DFT (r2SCAN) gives Pt₂Pd₂La₃Ge₄ in No. 71 a La 5d partial density of states at the Fermi level per eV per La atom of 0.81, a La 4f partial density of states at the Fermi level per eV per La atom of 0.086, a Pd 4d partial density of states at the Fermi level per eV per Pd atom of 0.40, a Pt 5d partial density of states at the Fermi level per eV per Pt atom of 0.29, a Ge 4s partial density of states at the Fermi level per eV per Ge atom of 0.034 and a Ge 4p partial density of states at the Fermi level per eV per Ge atom of 0.54.
DFT (r2SCAN) predicts that Ni₂Ca₂Ge in No. 15 has a Ca 3d partial density of states at the Fermi level per eV per Ca atom of 0.33, a Ni 3d partial density of states at the Fermi level per eV per Ni atom of 0.52, a Ge 4s partial density of states at the Fermi level per eV per Ge atom of 0.023 and a Ge 4p partial density of states at the Fermi level per eV per Ge atom of 0.65.
DFT (r2SCAN) gives Ir₂MoV in No. 123 a V 3d partial density of states at the Fermi level per eV per V atom of 1.03, a Mo 4d partial density of states at the Fermi level per eV per Mo atom of 0.89 and an Ir 5d partial density of states at the Fermi level per eV per Ir atom of 0.52.
DFT (r2SCAN) predicts that Y₂CTe in No. 160 has an Y 4d partial density of states at the Fermi level per eV per Y atom of 0.047, a C 2p partial density of states at the Fermi level per eV per C atom of 0.010, a Te 5s partial density of states at the Fermi level per eV per Te atom of 0.00 and a Te 5p partial density of states at the Fermi level per eV per Te atom of 0.046.
r2SCAN+rVV10 predicts that LaBaS₂ in No. 166 has a Ba 5d partial density of states at the Fermi level per eV per Ba atom of 0.51, a La 5d partial density of states at the Fermi level per eV per La atom of 0.80, a La 4f partial density of states at the Fermi level per eV per La atom of 0.14 and a S 3p partial density of states at the Fermi level per eV per S atom of 0.049.
DFT (r2SCAN) gives In₂Y₅Si in No. 55 an Y 4d partial density of states at the Fermi level per eV per Y atom of 0.67, an In 5s partial density of states at the Fermi level per eV per In atom of 0.008, an In 5p partial density of states at the Fermi level per eV per In atom of 0.29 and a Si 3p partial density of states at the Fermi level per eV per Si atom of 0.20.
DFT (r2SCAN) predicts that GaCrTaC in No. 164 has a Ta 5d partial density of states at the Fermi level per eV per Ta atom of 0.62, a Cr 3d partial density of states at the Fermi level per eV per Cr atom of 0.35, a Ga 4s partial density of states at the Fermi level per eV per Ga atom of 0.021, a Ga 4p partial density of states at the Fermi level per eV per Ga atom of 0.16 and a C 2p partial density of states at the Fermi level per eV per C atom of 0.073.
DFT (r2SCAN) gives Y2Ir2Ge in C2/c an Y 4d partial density of states at the Fermi level per eV per Y atom of 0.79, an Ir 5d partial density of states at the Fermi level per eV per Ir atom of 0.41, a Ge 4s partial density of states at the Fermi level per eV per Ge atom of 0.037 and a Ge 4p partial density of states at the Fermi level per eV per Ge atom of 0.34.
DFT (r2SCAN) predicts that In₃Ba₄Ge in No. 25 has a Ba 5d partial density of states at the Fermi level per eV per Ba atom of 0.17, an In 5s partial density of states at the Fermi level per eV per In atom of 0.010, an In 5p partial density of states at the Fermi level per eV per In atom of 0.26, a Ge 4s partial density of states at the Fermi level per eV per Ge atom of 0.005 and a Ge 4p partial density of states at the Fermi level per eV per Ge atom of 0.073.
DFT (r2SCAN) gives RuRh2Au in P4/mmm a Ru 4d partial density of states at the Fermi level per eV per Ru atom of 1.13, a Rh 4d partial density of states at the Fermi level per eV per Rh atom of 0.89 and an Au 5d partial density of states at the Fermi level per eV per Au atom of 0.27.
DFT (r2SCAN) predicts that CsCl-type ZnHo has a Ho 5d partial density of states at the Fermi level per eV per Ho atom of 1.54 and a Zn 3d partial density of states at the Fermi level per eV per Zn atom of 0.028.
DFT (r2SCAN) gives In₅Ti₂Hf₅ in No. 12 a Hf 5d partial density of states at the Fermi level per eV per Hf atom of 0.55, a Ti 3d partial density of states at the Fermi level per eV per Ti atom of 0.90, an In 5s partial density of states at the Fermi level per eV per In atom of 0.017 and an In 5p partial density of states at the Fermi level per eV per In atom of 0.16.
r2SCAN+rVV10 gives La4SnAs2S in P2/m a S 3p partial density of states at the Fermi level per eV per S atom of 0.012.
DFT (r2SCAN) predicts that PtIr₄V₅ in No. 123 has a V 3d partial density of states at the Fermi level per eV per V atom of 1.30, an Ir 5d partial density of states at the Fermi level per eV per Ir atom of 0.48 and a Pt 5d partial density of states at the Fermi level per eV per Pt atom of 0.22.
DFT (r2SCAN) predicts that GaInCu in No. 131 has a Cu 3d partial density of states at the Fermi level per eV per Cu atom of 0.083, an In 5s partial density of states at the Fermi level per eV per In atom of 0.073, an In 5p partial density of states at the Fermi level per eV per In atom of 0.28, a Ga 4s partial density of states at the Fermi level per eV per Ga atom of 0.090 and a Ga 4p partial density of states at the Fermi level per eV per Ga atom of 0.34.
DFT (r2SCAN) predicts that CaCuSn in Imm2 has a Ca 3d partial density of states at the Fermi level per eV per Ca atom of 0.29, a Cu 3d partial density of states at the Fermi level per eV per Cu atom of 0.11, a Sn 5s partial density of states at the Fermi level per eV per Sn atom of 0.016 and a Sn 5p partial density of states at the Fermi level per eV per Sn atom of 0.52.